DFT results

crystal; space group; case; functional; atomic volume [Å^3/atom]
hexagonal La1 Pd1 Sb1; P63/mmc; nonmagnetic calculation; PBE; 25.7
tetragonal Cu4 Na2 O1 Se2; I4/mmm; -; r2SCAN+rVV10; 16.1
cubic Co1 Li1 Mn1 Si1; F-43m; -; PBE; 11.2
tetragonal In1 Na1 S4 Sn1; P4122; -; r²SCAN; 23.8